[GFN1-xTB (tight binding)] Ge4Si (C2/m, no. 12), +1.6% biaxial strain in the (100) plane, other dimensions held: strain energy = 6.137 meV per atom, average in-plane stress (tensile positive) = 2.463 GPa
[PBE] Mn3Ru3AsP2 (P-62m, no. 189): magnetic moment per atom = 1.25 μB per atom
[rev-vdW-DF2] W2MoSi6 (C222, no. 21): volume = 13.5 A^3/atom
[PBE+D3(BJ)] GeSSe (P3m1): volume = 20.8 A^3/atom
[GFN1-xTB (tight binding)] Ge5Si3 (P3m1, no. 156): volume = 23.4 A^3/atom
[PBEsol] vacancy-ordered double perovskite Cs2PdI6, -1% uniaxial strain along [110] (remark: without LO-TO splitting): highest optical phonon frequency at Γ = 201 cm-1
[r2SCAN] BaPbSn2O6 (Amm2, no. 38), -0.5% biaxial strain in the (001) plane: calculated Eg = 1.89 eV
[MACE-MPA-0 (machine-learned potential)] InGaN2 (P3m1, no. 156): volume = 13.8 A^3/atom
[PET-OMat-S (machine-learned potential)] Y2InN3 (P-3m1, no. 164), on the lattice of Sc2InN3: bulk modulus B0 = 299 GPa
[PBEsol] hexagonal cadmium monosulfide, -2.4% biaxial strain in the (0001) plane, other dimensions held: calculated lowest direct bandgap = 1.019 eV; vs lab value: unstrained CdS (P63mc): band gap = 2.4 eV (295 K)
[PBE+SOC] Ge4S5Te3 (Cm), on the lattice of Sn4S5Te3: average DOS within approximately ±0.4 eV of the Fermi level = 0.316 states/eV per atom
[PBEsol+D3] MgAg6Cl8 (Fm-3m, no. 225), +1.6% biaxial strain in the (110) plane: calculated lowest direct bandgap = 1.134 eV
[SCAN] SrSn2 (P6/mmm, no. 191): average DOS within approximately ±0.2 eV of the Fermi level = 0.452 states/eV per atom
[Stillinger-Weber (force field)] CdHgSe2 (P3m1, no. 156), +1.5% uniaxial strain along [1-100], other dimensions held: strain energy = 1.664 meV per atom, uniaxial tensile stress (negative in compression) = 1.269 GPa
[WC] rock-salt stannous telluride (Fm-3m, no. 225): polycrystalline longitudinal sound velocity = 3.715 km/s, vt (polycrystal) = 2.195 km/s, θD^el = 230.2 K; vs lab value: longitudinal speed of sound = 3.23 km/s (298 K), transverse speed of sound = 1838 m/s, Debye temperature = 139 K (high-temperature constant value)
[r2SCAN] TiTaNbRu9 (P4mm, no. 99), on the lattice of TiTaNbCo9: average DOS within approximately ±0.4 eV of the Fermi level = 0.806 states/eV per atom